DFT results

1. hexagonal La2O3 (10-11) (P-3m1), slab thickness = 11.8 Å: HSE06 calculated minimum vertical band gap 2.013 eV [experiment: La2O3 (C-form, Ia-3): optical gap = 5.6 eV (film, onset of strong absorption, UV absorption edge)]